Simulation summary

With r2SCAN+rVV10, we obtain for monoclinic Ba6AsP2S in P21/c an atomic volume of 38.3 Å3/atom.

Calculations on Zr2Cu2Ag in P4/mbm with r²SCAN yield an average QTAIM atomic volume of Zr of 14.8 Å³, an average QTAIM atomic volume of Cu of 17.5 Å³ and an average QTAIM atomic volume of Ag of 22.1 Å³.